First-principles data

MoMn2Al5 in #139, -1.5% [100] uniaxial strain
functional: SCAN+rVV10
density of states within about 0.2 eV of the Fermi level: 0.431 states/eV per atom
spin polarisation near the Fermi level: 15.32 %
largest spin moment on one atom: 2.773 μB

CsWSO6 in #149
functional: WC
density of states within about 0.2 eV of the Fermi level: 0.231 states/eV per atom

In2S2Te in #160, -1.5% [0001] uniaxial strain
functional: HLE17
density of states within about 0.2 eV of the Fermi level: 0.233 states/eV per atom

Rh2Ir3Pt3 in #21
functional: PBEsol
density of states within about 0.2 eV of the Fermi level: 1.242 states/eV per atom

Mg4CuGa in #97, under an applied pressure of 8 GPa
functional: HSE06
density of states within about 0.2 eV of the Fermi level: 0.310 states/eV per atom

A15 Zr3Au, -1.5% isotropic strain within the (111) plane
functional: r²SCAN
density of states within about 0.2 eV of the Fermi level: 0.960 states/eV per atom
mean in-plane stress, positive in tension: -2.730 GPa

TiTa2Mo in #123
functional: LAK
density of states within about 0.2 eV of the Fermi level: 1.263 states/eV per atom
mean Fermi velocity: 3.825 10⁵ m/s
energy relative to the Immm structure: 8.78 meV/atom

Heusler TiCu2Al, in the unit cell of TiIr2Al
functional: GAM
density of states within about 0.2 eV of the Fermi level: 0.468 states/eV per atom
mean Fermi velocity: 4.510 10⁵ m/s

Y2Ir2Co in #71, under an applied pressure of 15 GPa
functional: r²SCAN
density of states within about 0.2 eV of the Fermi level: 0.672 states/eV per atom
spin polarisation near the Fermi level: -23.71 %
largest spin moment on one atom: 1.828 μB

Ta2Ge in #139
functional: AM05
density of states within about 0.2 eV of the Fermi level: 0.483 states/eV per atom
mean Fermi velocity: 5.379 10⁵ m/s

CrNbZn4 in #216
functional: r²SCAN
density of states within about 0.2 eV of the Fermi level: 0.317 states/eV per atom
spin polarisation near the Fermi level: -93.96 %
largest spin moment on one atom: 3.206 μB

NbW4Co5 in #123
functional: PBEsol
density of states within about 0.2 eV of the Fermi level: 1.273 states/eV per atom

YCuO3 in #221, in the unit cell of LaCuO3
functional: TASK
density of states within about 0.2 eV of the Fermi level: 0.207 states/eV per atom

hcp columbium in #194
functional: SCAN
density of states within about 0.2 eV of the Fermi level: 1.335 states/eV per atom
mean Fermi velocity: 5.044 10⁵ m/s

TaW4Cr4 in I4/mmm, +1% biaxial strain in the (001) plane
functional: HSE06
density of states within about 0.2 eV of the Fermi level: 0.384 states/eV per atom

Zr6AuZn in #200
functional: r²SCAN
density of states within about 0.2 eV of the Fermi level: 1.042 states/eV per atom